Computed values

[DFT-HSE06] orthorhombic Pb₄O₂F₂IBr (space group Cmm2): mean distance from Br to its 20 nearest neighbours = 3.875 Å